First-principles data

DFT-r2SCAN run on ilmenite-type manganese metastannate in R-3, No. 148, under biaxial strain of -0.75% in the (0001) plane finished: largest spin moment on one atom = 4.526 μB, energy relative to the unstrained cell = 1.461 meV/atom, mean in-plane stress, positive in tension = -2.449 GPa
PBE+U run on K2Ni2Ta4O13 in C2/m, No. 12 finished: largest spin moment on one atom = 1.800 μB
PBE+U run on BaLa2FeO5 in P4/mbm, No. 127 finished: largest spin moment on one atom = 3.690 μB
DFT-PBE run on EuFe2PAs in I4mm, No. 107, -0.8% [100] uniaxial strain finished: largest spin moment on one atom = 6.493 μB, energy relative to the unstrained cell = 0.522 meV/atom, uniaxial stress, positive in tension = -1.317 GPa
WC run on Hg2Mn3O8 in C2/m finished: largest spin moment on one atom = 2.735 μB
LAK run on Hf2TiVO8 in P2/m, No. 10 finished: largest spin moment on one atom = 1.027 μB
DFT-r2SCAN run on SrMnNiF7 in C2, No. 5 finished: largest spin moment on one atom = 3.750 μB
LDA+U run on cubic perovskite rubidium manganese fluoride in Pm-3m, No. 221, fixed KMnF3 cell finished: largest spin moment on one atom = 4.615 μB